r2SCAN predicts that a (001) slab of monoclinic KO3Tc (space group P21/m) (film 19.6 angstroms in thickness) has an electron affinity of 2.58 eV.

r2SCAN+rVV10 gives an atomically thin sheet of monoclinic ordered MoS0.5Te1.5 (space group C2/m) (number of layers: 2) an electron affinity of 3.79 eV.

optB88-vdW gives a sheet of MnTa2F12 an electron affinity of 4.52 eV.

HSE06 predicts that a (100) slab of triclinic AsGeSbSr2 (space group P-1) (film 13.5 angstroms in thickness) has an electron affinity of 2.86 eV.

WC predicts that a (110) slab of orthorhombic ordered Hg0.5Zn0.5Se0.5Te0.5 (space group Pmn21) (film 7.7 angstroms in thickness) has an electron affinity of 4.21 eV.

LDA gives the (11-20) surface of Al4N2PAs (space group P3m1) (7.0 Å film) an electron affinity of 3.77 eV.

r2SCAN+rVV10 gives a (100) slab of monoclinic CuNiO2 (space group C2/m) (film 12.1 angstroms in thickness) (remark: doubtful) an electron affinity of 4.45 eV.

HSE06 predicts that a (11-20) slab of trigonal CaI6KSb (space group P312) (film 11.8 angstroms in thickness) has an electron affinity of 4.01 eV.

PBEsol gives a (010) slab of monoclinic As5BGa2In2 (space group Cm) (film 4.0 angstroms in thickness) an electron affinity of 3.84 eV.

HSE06+D3 predicts that an atomically thin sheet of monoclinic ordered In0.75Ga0.25Te0.5Se0.5 (space group Pm) (1 ML) (remark: doubtful) has an electron affinity of 4.20 eV.

HSE06 gives a neutral hydrogen vacancy (VH) in a sheet of BrH3O (calculated in a cell of 35 atoms) (remark: doubtful) an electron affinity of 5.98 eV.

PBEsol predicts that a (110) slab of tetragonal O4PbZr (space group I41md) (film 4.9 angstroms in thickness) has an electron affinity of 6.38 eV.

HSE06 predicts that a (10-11) slab of rhombohedral Bi2Sr3 (space group R-3c) (film 10.4 angstroms in thickness) has an electron affinity of 2.70 eV.

OFR2 gives a (110) slab of monoclinic Cl4OsSc4 (space group C2/c) (film 15.9 angstroms in thickness) an electron affinity of 2.62 eV.

r2SCAN predicts that a (010) slab of orthorhombic Cu2S2SeSi (space group Imm2) (film 16.5 angstroms in thickness) has an electron affinity of 4.07 eV.

HSE12s gives the (100) surface of Mg2ZnO3 (space group P4/nmm) (9.0 Å film) an electron affinity of 2.84 eV.

PBEsol gives a (11-20) slab of rhombohedral Cl6NbRb (space group R-3m) (film 9.6 angstroms in thickness) an electron affinity of 5.14 eV.

HISS gives an atomically thin sheet of monoclinic Hf2S8SnV (space group P2/m) (number of layers: 2) an electron affinity of 6.02 eV.

r2SCAN+rVV10 predicts that the (001) surface of CoTeO3 (space group Pnma) (10.5 Å film) (remark: not the ground state) has an electron affinity of 3.74 eV.

vdW-DF-cx gives an atomically thin sheet of IOSc an electron affinity of 3.86 eV.

HSEsol predicts that a (110) slab of monoclinic F8NiY2 (space group C2/m) (film 11.0 angstroms in thickness) has an electron affinity of 1.78 eV.

r2SCAN+rVV10 predicts that a (100) slab of tetragonal AlFeLa2O6 (space group I4/m) (film 5.4 angstroms in thickness) (remark: not the ground state) has an electron affinity of 3.47 eV.

HISS gives a (010) slab of monoclinic Ba2CI2N2 (space group C2/m) (film 4.7 angstroms in thickness) an electron affinity of 1.74 eV.

vdW-DF3-opt2 gives a (010) slab of monoclinic ordered Cd0.8Hg0.2Te (space group Cm) (film 9.2 angstroms in thickness) an electron affinity of 4.26 eV.

LDA gives a (110) slab of tetragonal PbSSe2Sn2 (space group I4/mmm) (film 14.8 angstroms in thickness) an electron affinity of 4.04 eV.

LDA predicts that a (100) slab of tetragonal ordered CdSe0.6Te0.4 (space group I-4m2) (film 8.8 angstroms in thickness) has an electron affinity of 4.40 eV.

r2SCAN gives a (100) slab of tetragonal LiNaO4Se (space group I-4) (film 7.9 angstroms in thickness) an electron affinity of 3.16 eV.

vdW-DF-cx gives a (100) slab of monoclinic BaO4 (space group C2/c) (film 4.9 angstroms in thickness) an electron affinity of 4.33 eV.

N12 predicts that a slab model of the (110) surface of KNa2Sb (thickness ≈ 8 Å, Li substituted for the outermost Na) has an electron affinity of 2.94 eV.

LDA predicts that a (010) slab of monoclinic AlGePSr2 (space group P21/m) (film 4.2 angstroms in thickness) has an electron affinity of 1.66 eV.

r2SCAN+rVV10 predicts that Cl substituting for Br (next to 3 Mn) in a sheet of PbMn2Br6 (1 in 18) has an electron affinity of 3.70 eV.

r2SCAN+D3(BJ)-ATM gives a (11-20) slab of rhombohedral AsGa2In2N3 (space group R3m) (film 8.9 angstroms in thickness) an electron affinity of 4.64 eV.